First-principles data

Q: What does DFT (r2SCAN) give for orthorhombic ordered Al2Te0.5S2.5 (Imm2, No. 44)?
A: The mixing enthalpy with respect to I41md Al2S3 and I41md Al2Te3 is -15.92 meV/atom.

Task: estimate the r²SCAN+D4 result for monoclinic ordered Al2Te1.5S1.5 (Cm, No. 8) (remark: doubtful: it includes the strain energy of another functional's geometry).
Answer: mixing enthalpy with respect to I41md Al2S3 and I41md Al2Te3 -25.08 meV/atom